Computed values

Formula  Symmetry  Case  Functional  ΔEf [eV atom⁻¹]
TaNbO5  No. 15  configurationally random alloy  r2SCAN meta-GGA  -2.99